1. α-quartz silica, point defect Sb_Si, charge 0, spin 1/2, about C1 symmetry, nucleus: O with 1 Si at 1.62 Å and 1 Sb at 1.90 Å, 1.9 Å from the atom with the most spin: r2SCAN on HSE06 geometries (remark: in a test radical the isotropic part was over 25% off the all-electron value) ¹⁷O Fermi contact term -38.4 MHz, uniaxial hyperfine constant b of the oxygen-17 nucleus (A∥ = a + 2b) -7.53 MHz